DFT results

DFT-r2SCAN gives YAg4Zn2 [#139] a total magnetic moment per atom of 0.0 μB per atom.
r2SCAN+rVV10 predicts that Sc2BiAs [#166] has a G of 46 GPa and a Young's modulus of 115 GPa.